Simulation summary

When blue gold (AuIn2) is calculated with optB88-vdW, the bulk modulus B_0 is 53 GPa.
In experiments on CuSe (hexagonal, P63/mmc) at ambient pressure, a = 3.94, c = 17.26 Å. In experiments on CuSe (klockmannite, P63/mmc) at ambient pressure, the density is 5.99 g/cm³ (natural mineral). When klockmannite copper monoselenide [P63/mmc, no. 194] (external pressure of 2.5 GPa) is calculated with GGA-PBEsol, the unit cell dimension a is 3.927 Å, the c-axis length is 16.97 Å, the density ρ is 6.267 g cm⁻³ and the average distance from each atom to its closest neighbor is 2.325 Å.
Measurements on PbS (Fm-3m) find a = 5.97 Å (rock salt, 298 K) and a density of 7.6 g/cm³ (rock salt, 300 K). We ran r²SCAN on B1 lead(II) sulfide and found that its unit cell dimension a is 5.967 Å, its density ρ is 7.479 g cm⁻³, its average distance from each atom to its closest neighbor is 2.984 Å, its minimum first-shell distance around Pb is 2.984 Å and its maximum distance from Pb to its first-shell neighbors is 2.984 Å.
When MgZnTe2 [P-4m2] (+3% biaxial strain in the (001) plane) is calculated with GGA-PBEsol, the volume is 31.3 Å³/atom.
We ran LDA on InAlO3 [R32, no. 155] (uniaxial [1-100] strain of +1.5%) and found that its average electron effective mass is 0.26 m₀.
We ran r²SCAN on Bi2Cr2Mn2O9 [Pbam, no. 55] and found that its net magnetic moment μ is 0.93 Bohr magnetons per atom.
When MnS (manganese(II) sulfide) [Fm-3m, no. 225] is calculated with GGA-PBE (remark: not the ground state), the net magnetic moment μ is 2.40 Bohr magnetons per atom.
When a nanosheet of WMoTe4 is calculated with r²SCAN, the lowest zone-centre optic mode frequency (negative when imaginary) is 74.21 cm⁻¹.